DFT results

formula  symmetry  system  functional  result
monoclinic CaTe<sub>2</sub>F<sub>10</sub>  No. 15  hole carriers  HSE06 + SOC  Seebeck coefficient at 600 K (doping 1e+18 per cm³) 786 μV/K; Seebeck coefficient at 600 K (doping 1e+19 per cm³) 588 μV/K; Seebeck coefficient at 600 K (doping 1e+20 per cm³) 391 μV/K; Seebeck coefficient at 600 K (doping 1e+21 per cm³) 203 μV/K
trigonal Rb-K-Na-Bi compound Rb<sub>3</sub>KNa<sub>2</sub>Bi<sub>2</sub>  No. 156  -  r2SCAN+rVV10  rms displacement at 298 K (Bi, c) 0.152 Å; rms displacement at 298 K (Bi, perpendicular to c) 0.136 Å